DFT results

A Sn substitutional on Ga in monoclinic YGaAlN3 (Cc, #9) (dopant: Sn, 16.7%) was studied in PBEsol, where its unit cell dimension a equals 10.31 angstrom, its lattice parameter b equals 5.824 angstrom, its length of lattice vector c equals 5.163 angstrom, its average nearest-neighbor distance at the 4-coordinate dopant site equals 2.052 angstrom and its change in cell volume per atom equals 1.578 %.
Within rev-vdW-DF2, a Br substitutional on S (site 2 of 4) in rhombohedral GeSb2S4 (R3m, #160) (substitution level 1/16) is found to have a unit cell dimension a of 3.870 angstrom, a length of lattice vector c of 38.71 angstrom, an average nearest-neighbor distance at the 3-coordinate dopant site of 2.977 angstrom and a change in cell volume per atom of 3.115 %.